First-principles data

r2SCAN+rVV10 gives TlAgHfSe3 (P21/m, #11) a quadrupole coupling size (Hf) of 760 MHz and a highest NQR line (Hf) of 156 MHz.